## a-Ga<sub>2</sub>O<sub>3</sub>, Ga atom (neighbours O at 1.86, 1.87, 1.90, 1.91 and 2.22 Å; nearest metal Ga at 2.86 Å; 3.27 Å from the defect) at an O vacancy (charge +2; the missing O was bonded to 3 Ga; nearest metals Ga at 1.8 Å, Ga at 2.1 Å, Ga at 2.4 Å, Ga at 2.8 Å and Ga at 3.3 Å)
r²SCAN results
remark: such values missed their lab check; a learned potential made the glass; the structure isn't a minimum in HSE06; includes a lasting rearrangement of the glass
⁷¹Ga C_Q: 15.3 MHz
asymmetry parameter of the nuclear quadrupole interaction: 0.23